{"compound": "TaSbS₅", "space_group": "I4mm", "method": "PBE", "formation energy per atom [eV/atom]": -0.04}
{"compound": "NaCaLaCl₆", "space_group": "P312", "method": "PBEsol", "formation energy per atom [eV/atom]": -2.29}
{"compound": "CuCoNiAl", "space_group": "F4̄3m", "method": "PET-OMat-S (machine-learned potential)", "remark": "not the ground state", "formation energy per atom [eV/atom]": -0.18}
{"compound": "NaKTaNbO₆", "space_group": "R3", "method": "PBE", "remark": "doubtful: it includes the strain energy of another functional's geometry", "formation energy per atom [eV/atom]": -2.61}
{"compound": "Pb2HfZrO6", "space_group": "P4/mmm", "method": "SevenNet-0 (machine-learned potential)", "formation energy per atom [eV/atom]": -2.49}
{"compound": "Sn₅Si₂C₃", "space_group": "Cm", "method": "PET-MAD-S 1.6 (machine-learned potential)", "remark": "doubtful: it relaxed to a cell whose proportions differ from the given one's by over 8%", "formation energy per atom [eV/atom]": 0.75}
{"compound": "Pt₃RhAl₄", "space_group": "R3", "method": "PBE", "formation energy per atom [eV/atom]": -0.99}
{"compound": "ReSnTe4", "space_group": "P3m1", "method": "LAK", "remark": "doubtful: it includes the strain energy of another functional's geometry", "formation energy per atom [eV/atom]": 0.27}
{"compound": "CuInO2", "space_group": "P3m1", "method": "SevenNet-0 (machine-learned potential)", "formation energy per atom [eV/atom]": -0.91}
{"compound": "LuZnSn", "space_group": "Ima2", "method": "PBEsol", "formation energy per atom [eV/atom]": -0.43}
{"compound": "cubic HfO2", "space_group": "Fm-3m", "method": "PBE", "remark": "doubtful: it includes the strain energy of another functional's geometry", "formation energy per atom [eV/atom]": -3.37, "experiment": "HfO2 (phase not stated): formation enthalpy = -1118 kJ/mol (298 K)"}
{"compound": "Ti₃Nb₂C₂N₃", "space_group": "Imm2", "method": "PBEsol", "formation energy per atom [eV/atom]": -1.34}